According to PET-OMAD-S (machine-learned potential), BeHg$_{2}$Mg$_{2}$Te$_{5}$ (R3m) (remark: without LO-TO splitting) has an ω$_{max}$(Γ) of 460 cm⁻¹.

According to DFT (PBEsol), ordered InP$_{0.5}$As$_{0.5}$ (P-4m2) (at 0.5 gigapascals) (remark: without LO-TO splitting) has an ω$_{max}$(Γ) of 302 cm⁻¹.

At the SevenNet-0 (machine-learned potential) level, ordered Sn$_{0.5}$Ge$_{0.5}$N (P2$_{1}$/c) (remark: without LO-TO splitting) shows an ω$_{max}$(Γ) of 646 cm⁻¹.

At the MACE-MPA-0 (machine-learned potential) level, ordered HgS$_{0.5}$Se$_{0.5}$ (P3m1) (+2.4% (0001) biaxial strain) (remark: without LO-TO splitting) shows an ω$_{max}$(Γ) of 213 cm⁻¹.

At the MACE-MPA-0 (machine-learned potential) level, La$_{2}$PbSnO$_{6}$ (P4/mmm) (remark: without LO-TO splitting) shows an ω$_{max}$(Γ) of 624 cm⁻¹.

According to rigid-ion Morse (force field), SrAl$_{2}$TiO$_{6}$ (P4/mmm) (remark: without LO-TO splitting) has an ω$_{max}$(Γ) of 858 cm⁻¹.

According to PET-OMat-S (machine-learned potential), GaY$_{2}$BBi$_{4}$ (P3m1) (remark: without LO-TO splitting) has an ω$_{max}$(Γ) of 427 cm⁻¹.

According to MACE-MPA-0 (machine-learned potential), In$_{2}$GaP$_{3}$ (I-4m2) (lattice parameters set to In$_{2}$GaAs$_{3}$ values) (remark: without LO-TO splitting) has an ω$_{max}$(Γ) of 300 cm⁻¹.

According to MACE-MPA-0 (machine-learned potential), Mo$_{4}$IrPt$_{2}$Ag (Pmm2) (remark: without LO-TO splitting) has an ω$_{max}$(Γ) of 216 cm⁻¹.

According to PBEsol+D3, ordered Cd$_{0.6}$Hg$_{0.4}$S$_{0.6}$Se$_{0.4}$ (R3m) (remark: without LO-TO splitting) has an ω$_{max}$(Γ) of 312 cm⁻¹.

When C (Fd-3m) is measured, the highest zone-centre phonon is 1332 cm⁻¹ (diamond, single crystal, T2g, Raman). According to PET-OMAD-S (machine-learned potential), cubic diamond (C) (remark: without LO-TO splitting) has an ω$_{max}$(Γ) of 1272 cm⁻¹.

At the r2SCAN meta-GGA level, ordered In$_{0.5}$Ga$_{0.5}$As (P3m1) (remark: without LO-TO splitting) shows an ω$_{max}$(Γ) of 260 cm⁻¹.

At the DFT-LDA level, alpha-SnO (P4/nmm) (under biaxial strain of +2% in the (001) plane, other dimensions fixed) (remark: without LO-TO splitting) shows an ω$_{max}$(Γ) of 436 cm⁻¹.

At the MACE-MPA-0 (machine-learned potential) level, RuCoSi4 (R-3m) (remark: doubtful: it relaxed to a cell whose proportions differ from the given one's by over 8%; without LO-TO splitting) shows an ω$_{max}$(Γ) of 334 cm⁻¹.

According to SevenNet-l3i5 (machine-learned potential), Al$_{3}$As$_{2}$Sb (P3m1) (remark: without LO-TO splitting) has an ω$_{max}$(Γ) of 360 cm⁻¹.

According to PET-OMat-S (machine-learned potential), SrGaGeH (P3m1) (on the lattice of CaGaGeH) (remark: without LO-TO splitting) has an ω$_{max}$(Γ) of 1180 cm⁻¹.

At the DFT (PBEsol) level, ordered In$_{0.5}$Al$_{0.5}$P$_{0.5}$As$_{0.5}$ (Pmm2) (remark: without LO-TO splitting) shows an ω$_{max}$(Γ) of 399 cm⁻¹.

At the PET-OMat-S (machine-learned potential) level, HfWB (P3m1) (remark: without LO-TO splitting) shows an ω$_{max}$(Γ) of 639 cm⁻¹.

According to PBE+D3, ordered AlAs$_{0.5}$Sb$_{0.5}$ (R3m) (remark: without LO-TO splitting) has an ω$_{max}$(Γ) of 356 cm⁻¹.

According to PBE+D3(BJ), ScNbP$_{2}$Cl$_{2}$ (Pm) (remark: without LO-TO splitting) has an ω$_{max}$(Γ) of 402 cm⁻¹.

At the DFT (PBE) level, ordered Al$_{0.5}$Ga$_{0.5}$N (R3m) (remark: without LO-TO splitting) shows an ω$_{max}$(Γ) of 691 cm⁻¹.

At the PET-OMat-S (machine-learned potential) level, V$_{2}$Nb (P-3m1) (remark: without LO-TO splitting) shows an ω$_{max}$(Γ) of 287 cm⁻¹.

At the LDA+U level, ordered Zn$_{0.5}$Hg$_{0.5}$Te (R3m) (remark: without LO-TO splitting) shows an ω$_{max}$(Γ) of 181 cm⁻¹.

According to MACE-MPA-0 (machine-learned potential), Sc2BiAlO6 (Cm) (remark: without LO-TO splitting) has an ω$_{max}$(Γ) of 690 cm⁻¹.

According to SevenNet-0 (machine-learned potential), Sr2ZrRuO6 (P4/mmm) (remark: without LO-TO splitting) has an ω$_{max}$(Γ) of 745 cm⁻¹.

According to DFT (PBE), AgNiSn2 (P-3m1) (remark: without LO-TO splitting) has an ω$_{max}$(Γ) of 194 cm⁻¹.

According to DFT (PBEsol), NaIO2F2 (Cmcm) (-1.2% biaxial strain in the (010) plane) (remark: without LO-TO splitting) has an ω$_{max}$(Γ) of 827 cm⁻¹.

According to DFT (PBE), Y2InN3 (Immm) (remark: without LO-TO splitting) has an ω$_{max}$(Γ) of 491 cm⁻¹.

At the DFT (PBEsol) level, KO$_{3}$Br (R3m) (shear strain of +3% between the [0001] and [11-20] directions) (remark: without LO-TO splitting) shows an ω$_{max}$(Γ) of 770 cm⁻¹.

At the GFN1-xTB (tight binding) level, SnSi3 (P-4m2) (+1.5% biaxial strain in the (001) plane) (remark: without LO-TO splitting) shows an ω$_{max}$(Γ) of 443 cm⁻¹.

According to DFT (PBE), Mg$_{5}$ZnO$_{6}$ (R3) (remark: without LO-TO splitting) has an ω$_{max}$(Γ) of 528 cm⁻¹.

According to DFT (PBEsol), Li6O2ClBr (P4/mmm) (remark: without LO-TO splitting) has an ω$_{max}$(Γ) of 566 cm⁻¹.